We ran r2SCAN+rVV10 on RuCaF₆ [C2/m, #12] and found that its magnetic moment is 0.00 μB/atom.
We ran r²SCAN on Pd₉V₂Sb [P4/mmm, #123] and found that its magnetic moment is 0.00 μB/atom.
When AlGa₂Sc₆ [P6̄2m, #189] is calculated with r²SCAN, the magnetic moment is 0.36 μB/atom.
We ran r2SCAN+U on CeCsCl₄ [Cmcm, #63] and found that its magnetic moment is 0.00 μB/atom.
We ran r²SCAN on MnIr3Al2 [P-3m1] and found that its magnetic moment is 0.00 μB/atom.
We ran r²SCAN on Ni₁₄CrAs [P4/mmm, #123] and found that its magnetic moment is 0.30 μB/atom.
We ran r²SCAN on Mn₂ZrGe₂ [I4/mmm, #139] and found that its magnetic moment is 0.99 μB/atom.
We ran r2SCAN+rVV10 on Ca₂TlCs₃Cl₉ [P3̄m1, #164] and found that its magnetic moment is 0.00 μB/atom.
We ran r2SCAN+U on ferric selenate [P2₁/c, #14] and found that its magnetic moment is 0.00 μB/atom.
We ran r²SCAN on Fe2Rh4Pt3 [P-1] and found that its magnetic moment is 0.00 μB/atom.
When AuAgPdFe [P4mm, #99] is calculated with r²SCAN, the magnetic moment is 0.87 μB/atom.
We ran r2SCAN+rVV10 on EuI2 [Pnma] and found that its magnetic moment is 2.33 μB/atom.